DFT results

BLYP gives FeSi-type ZrSb (remark: doubtful: it includes the strain energy of another functional's geometry) a heat of formation of -0.44 eV/atom.

DFT-PBEsol gives a sheet of I2 O6 S1 [C2/c] (1L) (remark: doubtful: it includes the strain energy of another functional's geometry) a heat of formation of -0.84 eV/atom.

DFT-PBE gives Ni5Ag2 [C2/m] a heat of formation of 0.19 eV/atom.

optB88-vdW gives Hg1 Pt2 Te3 [P-3m1] a heat of formation of -0.33 eV/atom.